MoGeSi (Pnma, no. 62), hydrogen interstitial (Hᵢ) by r²SCAN => binding energy of one added H atom -1.11 eV, volume that one added H atom takes up 3.0 Å³, change of the cell's net moment with one H atom added 0.00 μB
(0 0 1) FeNi₇N surface (Pmma, no. 51) by r²SCAN => adsorption energy of whole H2O in r2SCAN -0.18 eV
Mg6SbAsN2 (P4/mmm) by r²SCAN+rVV10 => bulk modulus 92 GPa
In2Ga13SbO24 (P1), (110) surface by r²SCAN => surface energy 0.60 J/m²